Simulation summary

LaAg₅ (space group P6/mmm) | r2SCAN+D3(BJ) | electronic density of states near the Fermi level (within about 0.2 eV): 0.582 states/eV per atom
HfAg₂In (space group F4̄3m) | LDA | electronic density of states near the Fermi level (within about 0.2 eV): 0.471 states/eV per atom | ⟨vF⟩: 5.035 10⁵ m/s
Fe₂Al₃ (space group P3̄m1) | optB88-vdW (remark: not the ground state) | electronic density of states near the Fermi level (within about 0.2 eV): 0.806 states/eV per atom | spin polarisation in the vicinity of the Fermi level: -52.44 % | largest atomic spin magnetic moment: 1.770 μB
Y₂RhSi₂ (space group P4/mbm) | HSE | electronic density of states near the Fermi level (within about 0.2 eV): 0.404 states/eV per atom
TaTi2 (space group Cmmm) | WC | electronic density of states near the Fermi level (within about 0.2 eV): 2.053 states/eV per atom
Mg2YAg (space group F-43m) | vdW-DF-C09 | electronic density of states near the Fermi level (within about 0.2 eV): 0.585 states/eV per atom | ⟨vF⟩: 4.116 10⁵ m/s
Fr₂CuBr₅ (space group P4/mmm) | MVS | electronic density of states near the Fermi level (within about 0.2 eV): 0.632 states/eV per atom
Ti3NbCN3 (space group P4mm) | HISS | electronic density of states near the Fermi level (within about 0.2 eV): 0.289 states/eV per atom
ScHfZn₄ (space group P4/mmm) | HSE | electronic density of states near the Fermi level (within about 0.2 eV): 0.423 states/eV per atom
L21 TiRu₂Si | WC | electronic density of states near the Fermi level (within about 0.2 eV): 0.032 states/eV per atom
TaCo₂P₂ (space group P3̄m1) | r2SCAN+rVV10 | electronic density of states near the Fermi level (within about 0.2 eV): 0.501 states/eV per atom
SnGe₇C₂ (space group I4̄m2), under biaxial strain of +1% in the (100) plane | GFN1-xTB (tight binding) | electronic density of states near the Fermi level (within about 0.2 eV): 0.190 states/eV per atom | ΔE vs. the undeformed cell: 0.343 meV atom⁻¹ | average in-plane stress (tensile positive): 0.678 GPa
VPbO₂ (space group R3̄m), uniaxial strain ∥ [112̄0]: +2% | LDA | electronic density of states near the Fermi level (within about 0.2 eV): 0.909 states/eV per atom | ⟨vF⟩: 2.280 10⁵ m/s | spin polarisation in the vicinity of the Fermi level: 87.97 % | largest atomic spin magnetic moment: 1.488 μB
YZnSbO (space group R-3m) | PBEsol+U | electronic density of states near the Fermi level (within about 0.2 eV): 0.140 states/eV per atom
CuAsSe (space group P3̄m1) | GGA-PBEsol | electronic density of states near the Fermi level (within about 0.2 eV): 0.300 states/eV per atom | direction-averaged ωp: 3.402 eV | basal-plane Drude plasma energy ħω_p: 3.466 eV | intraband plasma energy for polarisation parallel to the c axis: 3.272 eV | ρ0λ averaged over transport directions: 24.33 10⁻¹⁶ Ω m² | resistivity–mean free path product in the basal plane: 23.02 10⁻¹⁶ Ω m²
Zr₆AgGa (space group Pm3̄) | GGA-PBEsol | electronic density of states near the Fermi level (within about 0.2 eV): 0.913 states/eV per atom | Hill shear modulus: 56.91 GPa | VRH-averaged elastic modulus E: 146.0 GPa | stiffness matrix element C11: 212.3 GPa | stiffness matrix element C12: 61.62 GPa | stiffness matrix element C44: 47.11 GPa
CaNi₂Al (space group R3̄m) | GGA-PBEsol | electronic density of states near the Fermi level (within about 0.2 eV): 0.603 states/eV per atom | ⟨vF⟩: 4.617 10⁵ m/s | Hill shear modulus: 35.69 GPa | VRH-averaged elastic modulus E: 91.61 GPa | stiffness matrix element C11: 173.1 GPa | stiffness matrix element C12: 71.22 GPa
NbNi (space group P4/mmm), in the unit cell of VNi | GGA-PBEsol | electronic density of states near the Fermi level (within about 0.2 eV): 0.605 states/eV per atom | ⟨vF⟩: 5.824 10⁵ m/s | largest atomic spin magnetic moment: 0.000 μB
Nb₂Ti₂CN₃ (space group P2/m), in the unit cell of Nb₂Mo₂CN₃ | AM05 | electronic density of states near the Fermi level (within about 0.2 eV): 0.491 states/eV per atom
Ta₅Fe (space group P4/mmm), under biaxial strain of +2.4% in the (100) plane | r²SCAN | electronic density of states near the Fermi level (within about 0.2 eV): 0.894 states/eV per atom | spin polarisation in the vicinity of the Fermi level: 8.13 % | largest atomic spin magnetic moment: 1.759 μB | ΔE vs. the undeformed cell: 15.11 meV atom⁻¹ | average in-plane stress (tensile positive): 5.641 GPa
SrPt₄Ag (space group F4̄3m), in the unit cell of CaPt₄Ag | SCAN | electronic density of states near the Fermi level (within about 0.2 eV): 0.556 states/eV per atom
TiAlCu₂ (space group P4/nmm) | LDA | electronic density of states near the Fermi level (within about 0.2 eV): 0.618 states/eV per atom
MgSc₃Ru₂ (space group P4/mmm) | GGA-PBEsol | electronic density of states near the Fermi level (within about 0.2 eV): 0.599 states/eV per atom | direction-averaged ωp: 4.644 eV | basal-plane Drude plasma energy ħω_p: 4.497 eV | intraband plasma energy for polarisation parallel to the c axis: 4.926 eV | ρ0λ averaged over transport directions: 12.20 10⁻¹⁶ Ω m² | resistivity–mean free path product in the basal plane: 12.68 10⁻¹⁶ Ω m²
Ti₅V (space group P6̄2m) | GGA-PBEsol | electronic density of states near the Fermi level (within about 0.2 eV): 1.506 states/eV per atom
CaPtSi₃ (space group I4mm) | optB86b-vdW | electronic density of states near the Fermi level (within about 0.2 eV): 0.282 states/eV per atom
LaCu2Ga3 (space group P6/mmm), -0.8% biaxial strain in the (10-10) plane | HISS | electronic density of states near the Fermi level (within about 0.2 eV): 0.229 states/eV per atom | ΔE vs. the undeformed cell: 1.261 meV atom⁻¹ | average in-plane stress (tensile positive): -1.251 GPa
Y3TaN4 (space group Cmmm) | HSE | electronic density of states near the Fermi level (within about 0.2 eV): 0.177 states/eV per atom
Pd5AgTe (space group P4/mmm) | optB88-vdW | electronic density of states near the Fermi level (within about 0.2 eV): 0.592 states/eV per atom
SrCu₂Ga₃ (space group P6/mmm), in the unit cell of SrPd₂Ga₃ | r²SCAN | electronic density of states near the Fermi level (within about 0.2 eV): 0.285 states/eV per atom | direction-averaged ωp: 6.120 eV | basal-plane Drude plasma energy ħω_p: 6.096 eV | intraband plasma energy for polarisation parallel to the c axis: 6.170 eV | ρ0λ averaged over transport directions: 13.17 10⁻¹⁶ Ω m² | resistivity–mean free path product in the basal plane: 13.24 10⁻¹⁶ Ω m²
marcasite-type NiSe2 (space group Pnnm) | r²SCAN | electronic density of states near the Fermi level (within about 0.2 eV): 0.595 states/eV per atom
Sc2VZnN (space group P4/mmm) | GGA-PBEsol | electronic density of states near the Fermi level (within about 0.2 eV): 0.547 states/eV per atom | spin polarisation in the vicinity of the Fermi level: -11.27 % | Hill shear modulus: 91.20 GPa | VRH-averaged elastic modulus E: 222.5 GPa | stiffness matrix element C11: 258.2 GPa | stiffness matrix element C12: 22.89 GPa
PbTe₃ (space group P4/mmm), in the unit cell of SnTe₃ | SCAN (remark: doubtful: the k-mesh, or the interpolation on it, may be too coarse) | electronic density of states near the Fermi level (within about 0.2 eV): 0.392 states/eV per atom | ⟨vF⟩: 11.63 10⁵ m/s